[r²SCAN] cubic Sr3PbO4 in Pm-3m: E_f = -2.52 eV per atom
[r²SCAN] Ca2Pt3Zn in R-3m: E_f = -0.98 eV per atom